Calculated properties

compound  case  theory  remark  result
aqueous cleavage of the Si-N bond of Si(OSi(OH)3)(OH)2-NHSiH3 (a cluster model of nitride with silica on it) by H3PO4 with H3O⁺  1 M pre-complexed etchant, +3 explicit H2O, associative route  LC-ωPBE-D3(BJ)/SMD//B3LYP-D4  this method missed its lab check; ωB97M-V's Si-N barriers are far below those from measured etch rates  Gibbs energy of activation at 25 °C taken as the largest increase from the reactants or any preceding minimum 26.9 kJ mol⁻¹; log10 of the reaction rate per bond in 1/s from the Eyring equation at 25 °C with the preassociated etchant complex at 1 M 8.1
aqueous oxidation of the Si-H bond of Si(OH)-H on an edge of a ten-atom cage cut from silicon and capped with H, as on a (100) face (a cluster model of silicon) by ClO⁻  with 3 extra water molecules treated explicitly, 1 mol L⁻¹ etchant, oxidation via a multistep mechanism  ωB97M-V/SMD//B3LYP-D4  this method missed its lab check; only the oxidant's O transfer was searched, and its Cl transfer may be much faster  Gibbs energy of activation at 25 °C taken as the largest increase from the reactants or any preceding minimum 65.4 kJ mol⁻¹; log₁₀(k_TST/s⁻¹) per bond (25 °C, [etchant] = 1 M) 1.3; per-bond log_10(k_TST/L mol⁻¹ s⁻¹) at 25 °C in the dilute limit 1.3
the aqueous cleavage of the Si-Si bond of SiH3-SiH3 (a cluster model of silicon) by HF  4 further explicit waters, etchant at 1 mol/L, associative path  ωB97M-V/SMD//B3LYP-D4  this method missed its lab check; a structure keeps a stray imaginary mode  Gibbs energy of activation at 25 °C taken as the largest increase from the reactants or any preceding minimum 97.9 kJ mol⁻¹; log₁₀(k_TST/s⁻¹) per bond (25 °C, [etchant] = 1 M) -4.4; per-bond log_10(k_TST/L mol⁻¹ s⁻¹) at 25 °C in the dilute limit -4.4
Si–Si bond breaking by HF attack on SiH₂(SiH₃)-SiH₃ in water (cluster model for Si)  extra explicit waters: 4, etchant: 1 M, mechanism: associative, path: alternative to the lowest found  DLPNO-CCSD(T)/CBS//B3LYP-D4 plus ωB97M-V/SMD solvation  this method missed its lab check  Gibbs energy of activation at 25 °C taken as the largest increase from the reactants or any preceding minimum 123.2 kJ mol⁻¹
neutral hydrolysis in water of the Hf–O bond in the Hf silicate cluster model Hf(OSiH₃)₂(OH)–OSiH₃  hydrolytic cleavage in neat water with 3 additional explicit waters  ωB97M-V/SMD//B3LYP-D4  this method missed its lab check; the metal has fewer neighbors than in many solids, so may react far more easily than its film; the metal may hold too few waters; ωB97M-V's barriers on metals are below measured ones; forms with a further bridge, which can be much lower, were left out  Gibbs energy of activation at 25 °C taken as the largest increase from the reactants or any preceding minimum 60.1 kJ mol⁻¹; log10 of the per-bond transition state theory rate in s⁻¹ at 25 °C in pure H2O 2.3
the aqueous cleavage of the Ge-O bond of Ge(GeH3)3-OGeH3 (a cluster model of germanium's native oxide) by H3PO4  3 further explicit waters, etchant at 1 mol/L, an alternative to the lowest path found, direct path with no adduct  r2SCAN-D4/SMD//B3LYP-D4  this method missed its lab check  Gibbs energy of activation at 25 °C taken as the largest increase from the reactants or any preceding minimum 61.8 kJ mol⁻¹
Si-Si oxidation in the SiF₃-SiH₃ silicon cluster model by H₂SO₅(aq)  3 additional explicit water molecules, 1 M preassociated etchant, stepwise oxidation  LC-ωPBE-D3(BJ)/SMD//B3LYP-D4  this method missed its lab check  Gibbs energy of activation at 25 °C taken as the largest increase from the reactants or any preceding minimum 87.4 kJ mol⁻¹; log10 of the reaction rate per bond in 1/s from the Eyring equation at 25 °C with the preassociated etchant complex at 1 M -2.5
the aqueous oxidation of the Si-H bond of SiH3-H by H2O2 with F⁻  3 further explicit waters, etchant at 1 mol/L, its parts already together, an alternative to the lowest path found, multistep oxidation  r2SCAN-D4/SMD//B3LYP-D4  this method missed its lab check  Gibbs energy of activation at 25 °C taken as the largest increase from the reactants or any preceding minimum 82.2 kJ mol⁻¹
HF₂⁻-induced Si–Si cleavage of Si(OH)₃-SiH₂F in water (cluster model for Si)  3 extra explicit H2O, [etchant] = 1 M, associative pathway  PBE0-D3(BJ)/SMD//B3LYP-D4  this method missed its lab check  Gibbs energy of activation at 25 °C taken as the largest increase from the reactants or any preceding minimum 61.9 kJ mol⁻¹; log₁₀(k_TST/s⁻¹) per bond (25 °C, [etchant] = 1 M) 2.0
aqueous cleavage of the Si-H bond of Si-H on the dimer of a nine-atom cage cut from Si(100) and capped with H (a cluster model of silicon) by F⁻ with NH4⁺  microsolvated by 3 additional waters, 1 M etchant with its components preassociated, direct no-adduct channel other than the lowest identified  LC-ωPBE-D3(BJ)/SMD//B3LYP-D4  this method missed its lab check  Gibbs energy of activation at 25 °C taken as the largest increase from the reactants or any preceding minimum 136.4 kJ mol⁻¹
the aqueous oxidation of the Si-H bond of Si(SiH3)3-H (a cluster model of silicon) by HO2⁻  no further explicit waters, etchant at 1 mol/L, multistep oxidation  ωB97M-V/C-PCM//B3LYP-D4  this method missed its lab check; B3LYP-D4 and ωB97M-V disagree, so the saddle may be misplaced; probably too high, as this functional overestimates saddles with a long O-O bond; with so few waters the barrier may be far off  Gibbs energy of activation at 25 °C taken as the largest increase from the reactants or any preceding minimum 80.1 kJ mol⁻¹; log₁₀(k_TST/s⁻¹) per bond (25 °C, [etchant] = 1 M) -1.2
breaking of the Cd-Te bond in a cluster model of CdTe, Cd(OH)(H₂O)₂-TeH, on reaction with HCl in the aqueous phase  with 3 extra waters treated explicitly, 1 mol L⁻¹ preassembled etchant, metal first coordinates the incoming group  LC-ωPBE-D3(BJ)/SMD//B3LYP-D4  this method missed its lab check; the metal has fewer neighbors than in many solids, so may react far more easily than its film; the metal may hold too few waters; ωB97M-V's barriers on metals are below measured ones  Gibbs energy of activation at 25 °C taken as the largest increase from the reactants or any preceding minimum 56.2 kJ mol⁻¹; log10 of the reaction rate per bond in 1/s from the Eyring equation at 25 °C with the preassociated etchant complex at 1 M 2.9
H₃PO₄-mediated splitting of the Sc–O bond in the Sc(OH)₂(H₂O)-OSi(OH)₃ cluster model of scandium silicate in aqueous media  with 3 more explicit water molecules and 1 mol dm⁻³ etchant, entering group attaches to the metal first, not the most favourable route found  ωB97M-V/SMD//B3LYP-D4  this method missed its lab check; the metal has fewer neighbors than in many solids, so may react far more easily than its film; the metal may hold too few waters; ωB97M-V's barriers on metals are below measured ones; forms with a further bridge, which can be much lower, were left out  Gibbs energy of activation at 25 °C taken as the largest increase from the reactants or any preceding minimum 64.0 kJ mol⁻¹
aqueous-phase Ge–O hydrolysis of Ge(OH)₃-OSiH₃, a cluster mimicking the oxide on SiGe, with H₃O⁺ as the acid  2 extra explicit H2O, [etchant] = 1 M, associative pathway  PBE0-D3(BJ)/SMD//B3LYP-D4  this method missed its lab check; probably too high, as the hydronium must stay beside the bond  Gibbs energy of activation at 25 °C taken as the largest increase from the reactants or any preceding minimum 58.4 kJ mol⁻¹; log₁₀(k_TST/s⁻¹) per bond (25 °C, [etchant] = 1 M) 2.6
neutral Si–N hydrolysis of Si(OH)₃-NHSiH₃ (Si3N4 cluster model) in water  6 additional explicit water molecules, pure water, associative mechanism  PBE0-D3(BJ)/SMD//B3LYP-D4  this method missed its lab check; ωB97M-V's Si-N barriers are far below those from measured etch rates  Gibbs energy of activation at 25 °C taken as the largest increase from the reactants or any preceding minimum 68.2 kJ mol⁻¹; log10 of the per-bond transition state theory rate in s⁻¹ at 25 °C in pure H2O 0.8
the aqueous cleavage of the Ge-Cl bond of Ge(OH)3-Cl by HCl  3 further explicit waters, etchant at 1 mol/L, its parts already together, associative path  LC-ωPBE-D3(BJ)/SMD//B3LYP-D4  this method missed its lab check  Gibbs energy of activation at 25 °C taken as the largest increase from the reactants or any preceding minimum 30.2 kJ mol⁻¹; log10 of the reaction rate per bond in 1/s from the Eyring equation at 25 °C with the preassociated etchant complex at 1 M 7.5